Calculated properties

We ran r²SCAN on NbFeIrZn in F-43m and found that its mass density is 11.7 g/cm^3.
We ran r²SCAN on LaPdPtIn₂ in P4/nmm, no. 129 and found that its mass density is 9.74 g/cm^3.
When ZnInGa2 in P21/m is calculated with r²SCAN (remark: elastically unstable), the mass density is 6.82 g/cm^3.
We ran r²SCAN on Fe₈Si in I4/mmm, no. 139 (remark: elastically unstable) and found that its mass density is 7.47 g/cm^3.
When SrPd₆Bi₄ in P-6m2, no. 187 is calculated with r²SCAN, the mass density is 10.9 g/cm^3.
When Sc₂FePt in P4/mmm, no. 123 is calculated with r²SCAN, the mass density is 8.25 g/cm^3.
We ran r²SCAN on AgCuIrF₆ in P4₂nm, no. 102 and found that its mass density is 6.55 g/cm^3.
We ran r²SCAN on Y₂Bi₂O₇ in Fd-3m, no. 227 and found that its mass density is 7.42 g/cm^3.
When U₅Re₃C₈ in P4/mbm, no. 127 is calculated with r²SCAN, the mass density is 14.3 g/cm^3.
We ran r²SCAN on CuRu3O12 in R3c and found that its mass density is 3.19 g/cm^3.
We ran r2SCAN+rVV10 on InAs (indium arsenide) in P4₂/mnm, no. 136 and found that its mass density is 5.31 g/cm^3. As measured, InAs (cubic, F-43m) has a density of 5.667 g/cm³ (300 K).
When Sr8Mg3FeMo4O24 in C2/m is calculated with r2SCAN+U, the mass density is 5.37 g/cm^3.